Formula & Symmetry & Case & Method & Remark & Result \\
\hline
M'-type gadolinium tantalate & - & vanadium dopant on a Ta site, sublattice concentration 1/4 & PBEsol+DMFT & - & largest lasting moment of a d shell in the paramagnet 0.045 μB; largest instantaneous moment of a d shell 1.456 μB \\
Sc6GeTe5 & C2/m & (010) surface, 18.3 Å film & DFT-LDA & - & work function 3.6 eV \\
La$_2$MgSn$_8$ & Cmmm & Sb dopant on a Sn site (site 2 of 3), sublattice concentration 1/24 & DFT-LDA & doubtful: it includes the strain energy of another functional's geometry & substitution energy -0.2 eV \\
Mo$_2$NbS$_8$V & Cm & neutral vanadium-on-Mo antisite defect (site 1 of 2), 24-atom cell, chemical potentials of the pure elements & PET-OMat-S (machine-learned potential) & doubtful: it includes the strain energy of another functional's geometry & formation energy 0.1 eV \\
monoclinic gallium(III) oxide & - & - & DFT (PBEsol) & - & mean distance from Ga to its 4 nearest neighbours 1.907 Å \\
Pd$_5$Ti$_3$ & P4/mmm & Pb dopant on a Ti site (next to 10 Pd and 4 Ti), sublattice concentration 1/12 & r2SCAN meta-GGA & - & substitution energy 1.6 eV \\
Zr3TaC2N2 & R-3m & - & DFT (PBEsol) & - & density of states within about 0.4 eV of the Fermi level 0.297 states/eV per atom \\
Al$_6$Cu & R-3 & - & TM & - & volume 15 Å³ per atom \\